{"formula": "MgPd2Cu", "sg": "C2/m", "xc": "HSE06", "electronic DOS in a window of about ±0.4 eV centered on the Fermi energy [states/eV per atom]": 0.167}
{"formula": "Rb2PdF3Br", "sg": "Amm2", "xc": "PBEsol", "remark": "doubtful", "directional harmonic mean hole mass ⟨1/m_h*⟩⁻¹ [m₀]": 2.458}
{"formula": "Co3AsO8", "sg": "R-3m", "case": "point defect Bi_As, substituted fraction x = 1/4", "xc": "rev-vdW-DF2+U", "electronic DOS in a window of about ±0.4 eV centered on the Fermi energy [states/eV per atom]": 0.439, "spin polarisation of the electronic states near the Fermi level [%]": 16.36, "net spin magnetic moment per cell [Bohr magnetons]": 25.16, "maximum spin magnetic moment on a single atom [Bohr magnetons]": 2.681}
{"formula": "LaAlTaNbO8", "sg": "P2", "xc": "HSE06", "E_form [eV/atom]": -3.06}
{"formula": "alpha-MoB2", "sg": "P6/mmm", "case": "Se substituting for B, 2.78% Se", "xc": "r2SCAN", "electronic DOS in a window of about ±0.4 eV centered on the Fermi energy [states/eV per atom]": 0.404}
{"formula": "Y2ScRh3", "sg": "P4/mmm", "case": "point defect Cd_Sc, substituted fraction x = 1/4", "xc": "r2SCAN", "electronic DOS in a window of about ±0.4 eV centered on the Fermi energy [states/eV per atom]": 0.406}
{"formula": "AgInGeO4", "sg": "I-4", "case": "(100) surface, 13.5 Å film", "xc": "HSE06", "E_vac − E_CBM [eV]": 6.00}
{"formula": "Ba3GeO", "sg": "Pm-3m", "xc": "r2SCAN", "bulk modulus [GPa]": 42}